the reaction Ni(Me-amd)2* → Ni(CH3NC(CH3)NCH2)(Me-amd)* + H* on Al/Ni-terminated NiAl(110) precovered with 5.5 C2H5 per nm², 1.64 nm² cell, Me-amd: N,N'-dimethylacetamidinate
functional: rev-vdW-DF2
remark: this method missed its lab check on clean surfaces' barriers; the barrier may be far too high, as the path may not begin at the reactant's lowest pose; counts from the reactant's rearranged layer; the top may be too high, as its layer is in a higher form than the reactant's; the search may have missed a lower arrangement of the layer; getting through the layer probably has a higher barrier; it binds differently on the clean surface
energy of the transition state less that on the clean surface, both relative to the gas: 3.21 eV

[Ru(H2PO4)2(OH)(H2O)3](aq), octahedral, doublet, ligand bound by 2 phosphoryl O, protonated at phosphoryl O ×4; ligand, in any protonation state: phosphate
functional: B3LYP-D4/C-PCM with 12 explicit outer waters
mean bond length from Ru to the ligand's phosphoryl O: 2.072 Å
mean bond length from Ru to hydroxide: 1.955 Å
mean bond length from Ru to water: 2.098 Å
number of hydrogen bonds donated to the outer waters: 8
number of hydrogen bonds accepted from the outer waters: 7

inward diffusive transport of H at the mixed Ni–Si termination of NiSi(010), axes b < a < c, the most weakly bound atom of an adsorbed layer of 10.4 H atoms/nm² (6 per cell), with the others left on the surface, from its most stable site on the surface to that up to 2.15 Å deep, no tunneling
functional: RPBE + harmonic transition-state theory on rescaled rev-vdW-DF2 geometries and vibrations
remark: not checked against measurements
log10 of the rate constant in s⁻¹ (200 °C): 1.4
log10 of the rate constant in s⁻¹ (300 °C): 3.4
log10 of the rate constant in s⁻¹ (400 °C): 4.8

Co/Si-terminated CoSi2(110) with one outermost Co atom replaced by Zr, Zr relaxes off the site
functional: RPBE on rescaled rev-vdW-DF2 geometries
remark: the same calculation in rev-vdW-DF2 missed its lab check on pure metals
substitution energy (Zr taken from solid Zr, Co returned to ferromagnetic solid Co): 0.11 eV
segregation energy (from the like site 3.8 Å deep, negative if this site is favored): -1.87 eV

a Si vacancy near the interface of pseudomorphic Si0.5Ge0.5 on Si(001), 2.0 Å into the Si from interface 1, at a site bonded to 4 Si
functional: HSE06
remark: one site in one model; a nearby site is lower; a lower state of another sort isn't counted; this method missed its lab check
effective correlation energy U (charge +1): -0.02 eV
effective correlation energy U (charge 0): 0.70 eV
effective correlation energy U (charge -1): 0.07 eV

ZnO (zinc monoxide), Mo_Zn center, charge +2, spin 1, about C3v symmetry, nucleus: O with 3 Zn at 1.97 Å and 1 Mo at 2.19 Å, 2.19 Å from the atom with the most spin
functional: r²SCAN on HSE06 geometries
remark: in a test radical the isotropic part was over 25% off the all-electron value
isotropic ¹⁷O hyperfine coupling a: -1.10 MHz
axial ¹⁷O hyperfine coupling b (A∥ = a + 2b): 1.01 MHz

In-Zn-O in the amorphous phase (In:Zn at. ratio 1:2), O atom (bonded to 1 In and 3 Zn; 3.38 Å from the defect) at interstitial H (charge -1; as H on metal; nearest metals Zn at 1.8 Å, In at 2.0 Å, In at 2.1 Å, Zn at 2.9 Å and Zn at 2.9 Å)
functional: r2SCAN
remark: such values missed their lab check; a learned potential made the glass; usually not the lowest form at this charge; includes a lasting rearrangement of the glass
quadrupole coupling C_Q of ¹⁷O: -2.98 MHz
field-gradient asymmetry η: 0.64

amorphous SiO2 of low density, reaction Si-O + HCl → Si-Cl + H-O of one molecule with one Si-O bond, mean over 3 typical bonds
functional: rev-vdW-DF2 on r²SCAN+rVV10 geometries
remark: barely checked against measurements; the glass is a bond-switching model; probably about 0.2 eV too low, to judge by coupled cluster on molecules
transition-state energy (relative to the free gas and the empty glass): 1.63 eV
activation barrier (from the molecule's lowest state beside the bond): 1.94 eV

zircon-type ZrSiO4, Ni_i center, in the lowest form on its migration path
functional: PBEsol
remark: not checked against measurements
relaxation volume (charge +2, Fermi level at the valence band top): 6.8 Å³
relaxation volume (charge +2, Fermi level at the conduction band bottom): 15.1 Å³

heavily doped CdTe (F-43m) with 1.56% substitution of Te by Br ([Br] = 2.3×10²⁰ cm⁻³), periodic array of neutral dopants, at the undoped r2SCAN+rVV10 lattice, no spin-orbit coupling
functional: TASK on r²SCAN geometries
remark: the same calculation in HSE06 missed its lab check
theoretical change in the band gap (undoped host with as many electrons in jellium): -0.016 eV
rise of the absorption edge (undoped host with as many electrons in jellium): 0.718 eV
optical effective mass (undoped host with as many electrons in jellium): 0.296 m_e
unscreened plasma energy (undoped host with as many electrons in jellium): 1.02 eV

β-gallium sesquioxide, (Va_Ga + F_O) complex, on the Ga site with 4 O neighbours at a mean 1.84 Å and the O site with 3 Ga neighbours at a mean 1.91 Å, net spin 1 μB at charge -1 and 0 μB at charge -2, in a metastable form at charge -1
functional: HSE06 + one-dimensional multiphonon theory
remark: the carrier changes its orbital on the way; such values missed their lab check badly, and real capture can be far faster
direct multiphonon capture cross-section at 300 K (electron capture at charge -1): 1.6e-20 cm²
direct multiphonon capture cross-section at 150 K (electron capture at charge -1): 8e-22 cm²
direct multiphonon capture cross-section at 450 K (electron capture at charge -1): 1.4e-19 cm²
direct multiphonon capture coefficient at 300 K (electron capture at charge -1): 3.7e-13 cm³/s
activation energy of the capture cross-section near 300 K (electron capture at charge -1): 0.13 eV

dissociation of adsorbed SiHCl3 into SiHCl2* and Cl* on Si-terminated Mo3Si(110) bearing 3.0 CO per nm², 1.35 nm² cell
functional: r²SCAN+rVV10//rev-vdW-DF2
remark: the same calculation in rev-vdW-DF2 missed its lab check on clean surfaces' barriers; any barrier to entering the layer is left out; DFT didn't follow the whole path
energy of the transition state relative to the gas-phase reactant: -0.47 eV

bare MgO(100), ordered monolayer of the phosphonic acid C12H27O3P (R-PO(OH)2 → RPO3H* + H*, R = dodecyl, H* on a surface anion)
functional: r²SCAN+rVV10 on rev-vdW-DF2 geometries
remark: not checked against measurements; a small difference, which magnifies errors; at one density or more, protons moved, so the layer isn't quite the equation's product; at one density or more, the molecules pull a cation off the surface, and may etch it
reaction energy per added molecule (on going from 3.79 to 4.55 per nm², negative if favourable): -5.8 eV

gaseous Mo(OMe), name: methoxomolybdenum
functional: binary-encounter-Bethe (BEB) theory on G0W0 levels//ωB97X-D3(BJ)
remark: not checked against measurements
peak total electron-impact ionization cross section: 12.0 Å²
electron energy at the peak of the ionization cross section: 70 eV

α-beryllium monoxide, (Va_Be + B_Be) complex, in its lowest form at each charge
functional: r2SCAN
remark: not checked against measurements
relaxation volume (charge +1, Fermi level at the valence band top): -0.6 Å³
relaxation volume (charge +1, Fermi level at the conduction band bottom): 7.3 Å³
slope of the formation energy with tensile biaxial strain in the (001) plane (charge +1, Fermi level at the valence band top): 52 meV/%
slope of the formation energy with tensile strain under uniaxial stress along [100] (charge +1, Fermi level at the valence band top, minimum over orientations): -10 meV/%
slope of the formation energy with tensile strain under uniaxial stress along [100] (charge +1, Fermi level at the valence band top, maximum over orientations): 53 meV/%

cubic zinc monosulfide, Te_S center
functional: r2SCAN
Bader charge of the Te atom (defect charge 0): -0.61 e